## h-BN-like GaN with 16.7% Lu substitution on the cation sublattice, layers constrained to be planar, wz (0001) in-plane lattice, ε<sub>∥</sub> = +2%, 1 SQS, Ga<sub>40</sub>Lu<sub>8</sub>N<sub>48</sub>
HSE06 on r2SCAN+rVV10 geometries results
remark: this method missed its lab check
computed E<sub>g</sub> (counting any defect levels): 2.62 eV

## low quartz (SiO<sub>2</sub>), nearest-neighbor C<sub>Si</sub>–C<sub>Si</sub> pair, charge +1, spin 1/2, about C1 symmetry, nucleus: Si with 4 O at 1.60 to 1.66 Å, 1.66 Å from the atom with the most spin
HSE06 results
remark: the isotropic part lacks core polarization
eigenvalue of A(²⁹Si) closest to zero: 38.8 MHz
²⁹Si hyperfine parameter A<sub>2</sub> (principal values ordered by magnitude): 40.5 MHz
largest-magnitude principal component of A(²⁹Si): 42.0 MHz

## SnPd<sub>2</sub>Li (space group Fm-3m, #225)
RPBE results
remark: not checked against measurements; the lattice has imaginary phonons at 295 K in one or more functionals
electron-phonon coupling parameter: 0.435
transport EPC constant λ<sub>tr</sub>: 0.489
Allen-Dynes logarithmic average phonon frequency: 8.40 meV

## diamond cubic Si (space group Fd-3m, #227), Li<sub>Si</sub>, q = -1, 2 unpaired spins, without phonon-carrier scattering
r2SCAN + T-matrix and Boltzmann transport results
remark: this method missed its lab check on dopants that give free carriers; leaves out scattering by the defect's spin or reorientation; rough, as its electronic state depends on the k-points; rough, as an atom is too loosely held to be harmonic
300 K lattice thermal conductivity at a defect density of 1E17 cm-3: 162 W/(m·K)
κ<sub>lat</sub>(300 K) at a defect concentration of 1×10¹⁸ cm⁻³: 151 W/(m·K)
lattice thermal conductivity at 300 K for a defect concentration of 1 × 10¹⁹ cm⁻³: 108 W/(m·K)
lattice thermal conductivity at 300 K for a defect concentration of 1 × 10²⁰ cm⁻³: 44.0 W/(m·K)

## SiF<sub>4</sub>/anatase-TiO<sub>2</sub>(101), clean surface, coverage 0.86 per nm², reacted: split into SiF3 (on O and Ti) and F (on Ti), 1 Si-F bond opened
ωB97M-V//r2SCAN+rVV10 results
remark: not checked against measurements; other products may be lower
E<sub>ads</sub> for reactive adsorption from the gas phase (negative if exothermic): -1.28 eV

## clean C54-TiSi<sub>2</sub>(001), MoO2Br2 adsorbed, surface cell area 1.57 nm², p = 10 Pa
transition-state theory on rev-vdW-DF2//r2SCAN+rVV10 results
remark: not checked against measurements; includes a rearrangement of the surface; the slab has a lower form
log10 of the equilibrium fractional coverage by the intact molecule at 250 °C, ignoring reactions: 0.0

## Σ77 (645)[11-2] symmetric tilt grain boundary in fcc Cu
LAK + Landauer transport results
remark: the same calculation in r2SCAN missed its lab check
area-normalized resistance: 0.202 fΩ m²
average probability of electron reflection: 18.5 %
conductance per area from the Landauer formula: 0.9112 ×10¹⁵ S/m²

## amorphous InGaZnO<sub>4</sub> with 6.9×10¹⁴ OH/cm², reaction O-H* + O-SiH(NMe2)2* → (O)2SiH(NMe2)* + HNMe2 (later ligand exchange; following O-H* + SiH(NMe2)3 → O-SiH(NMe2)2* + HNMe2; the grafted Si is bonded to one O of the surface), surface cell area 1.16 nm²
rev-vdW-DF2//r2SCAN+rVV10 results
remark: not checked against measurements; may be largely strain; one patch of a glass that a learned potential made
ΔE to the non-interacting products (reaction energy): 1.11 eV
pre-desorption reaction energy (to adsorbed products): 0.55 eV
E<sub>des</sub> (product): 0.57 eV

## rutile-phase TiO<sub>2</sub> doped substitutionally with 1 La in place of Ti and interstitially with 1 Li per 8 formula units, stress-free P1 phase, most stable arrangement tested, ideal rutile frame with a ≤ b, single-domain state at fixed strain and 0 K
LDA results
remark: the same calculation in r2SCAN+rVV10 missed its lab check; the rutile cell is partly reconstructed; the cell is polar, so this may be a frozen ferroelectric's response; undoped rutile TiO2 comes out much too soft
avg. static dielectric constant κ: 35.0
static k-value in the a direction: 25.9
static relative permittivity along the b axis: 27.5
static relative permittivity along the c axis: 51.6

## aqueous [HfF(OH)(H<sub>2</sub>O)<sub>5</sub>]²⁺ ion, distorted pentagonal bipyramidal, singlet
ωB97M-V/SMD//B3LYP-D4 with no outer waters results
E(HOMO): -11.702 eV
lowest unoccupied MO energy (orbital may be spatially diffuse): 0.352 eV
continuum solvation free energy ΔG<sub>solv</sub>: -1024.4 kJ/mol
electric dipole moment with respect to the center of mass: 16.42 D

## amorphous HfO<sub>2</sub> with 6.7 OH per 100 Å² of surface, butylamine adsorbed, 1.19 nm² surface unit cell
transition-state theory on ωB97M-V//r2SCAN+rVV10 results
remark: not checked against measurements; one patch of a glass that a learned potential made
Arrhenius activation energy E<sub>a</sub>,des for desorption of the intact molecule, T = 250 °C: 1.45 eV
log10(k<sub>des</sub>/s⁻¹) for molecular desorption at 150 °C: 1.0
log10(k<sub>des</sub>/s⁻¹) for molecular desorption at 250 °C: 4.3
log10(k<sub>des</sub>/s⁻¹) for molecular desorption at 350 °C: 6.5
log10(k<sub>des</sub>/s⁻¹) for molecular desorption at 450 °C: 8.1

## the reaction Rh(CH2CHCH2)* → Rh(CH2CHCH)* + H* on Rh(111)
rev-vdW-DF2 results
d<sub>TS</sub>(C-H), breaking bond: 1.62 Å
ν<sub>imag</sub> of the transition state (magnitude, slab frozen): 771 1/cm
transition-state net Bader charge of the adsorbate: -0.12 e
ZPE difference between transition state and initial state: -0.20 eV